- Ti2Zn2Sn intermetallic (Cmmm): r²SCAN density of states within about 0.2 eV of the Fermi level 0.663 states/eV per atom, Drude plasma energy (mean over directions) 2.847 eV, resistivity times mean free path, ρλ (mean over directions) 17.58 10⁻¹⁶ Ω m²
- Cs3KAg2As2 (cesium potassium silver arsenide) (Pm): GGA-PBEsol volume 33.8 Å³ per atom
- NbNiPt (C2/c), +4.5% biaxial strain in the (001) plane: GGA-PBEsol density of states within about 0.2 eV of the Fermi level 0.717 states/eV per atom, energy relative to the unstrained cell 73.33 meV/atom, mean in-plane stress, positive in tension 16.57 GPa
- MgAgAs-type AuScSn, under 2 GPa: HSE lattice constant a 6.420 Å, density 9.052 g/cm³, mean distance to the nearest neighbour 2.780 Å, shortest distance from Sn to its first shell of neighbours 2.780 Å, longest distance from Sn to its first shell of neighbours 2.780 Å, change in volume -1.880 %; vs measured: AuScSn (MgAgAs type, F-43m) at ambient pressure: a = 6.419 Å